Simulation summary

When a defect pair of nitrogen at a substitutional site and sulfur at a substitutional site in Si-I (charge 0, C3v symmetry, local vibrational mode: the only one, 2-fold degenerate) is calculated with RPBE at r²SCAN's lattice, the harmonic frequency calculated in the 64-atom host supercell with one k-point is 654 1/cm.

We ran r²SCAN+rVV10 on the band of the antisymmetric N-H stretch of hydrogen-bonded NH2 bonded to two Si (one mode per cell) at the reacting site after the step N-MoF5* + NH3 → N-MoF4(NH2)* + HF (earlier: MoF6 binds at N-H and loses F as HF; one surface proton had also moved) on NH2/NH-terminated β-Si3N4(0001) (6.0 NH2 nm⁻², 6.0 NH nm⁻²) (A_cell = 1.5 nm²) (remark: such values missed their lab check in r2SCAN+rVV10; the product may have lower forms) and found that its harm. freq. is 3123 1/cm and its harmonic band position after H → D exchange is 2297 1/cm.

We ran HSE06 at r²SCAN's lattice on a defect pair of hafnium-site indium and oxygen-site nitrogen in baddeleyite-type HfO2 (charge +3, at a 3-fold site of O, C1 symmetry, local vibrational mode: the highest of 2) (remark: its lab check passed, but had no case like this) and found that its harm. freq. is 1192 1/cm.

When the band of the C-C stretch of CH3 bonded to C (mixed with the rock of CH3 bonded to C; bend of CH bonded to two C and Ru; one mode per cell) at the reacting site after the step O-H* + Ru(EtCp)(dmpd) → O-Ru(EtCp)* + Hdmpd (dmpd = 2,4-dimethylpentadienyl) on hydroxylated α-cristobalite SiO2(101) (single silanols, 4.9 OH/nm²) (A_cell = 1.6 nm²) is calculated with r²SCAN+rVV10 (remark: such values missed their lab check in r2SCAN+rVV10; the product may have lower forms), the harm. freq. is 985 1/cm and the harmonic band position after H → D exchange is 767 1/cm.